Task: estimate the r2SCAN result for Co substituting for Ni in ZrNiCuZn (F-43m) (1 in 8).
Answer: mean density of states in a window of roughly ±0.4 eV centred on EF 0.632 states/eV per atom, spin polarization around the Fermi energy 1.67 %, total spin moment ms of the cell 0.702 μB and largest atomic spin magnetic moment 1.619 μB

Q: What does r2SCAN give for a neutral Cu-on-Au antisite (Cu_Au) in triclinic AuCuSn3 (P-1) (supercell of 30 atoms)?
A: The mean density of states in a window of roughly ±0.4 eV centred on EF is 0.407 states/eV per atom.

Task: estimate the r2SCAN+D3(BJ) result for AgCu4In (F-43m).
Answer: mean density of states in a window of roughly ±0.4 eV centred on EF 0.334 states/eV per atom

Q: What does PBEsol give for YCu3Ga2 (P6/mmm)?
A: The mean density of states in a window of roughly ±0.4 eV centred on EF is 0.469 states/eV per atom.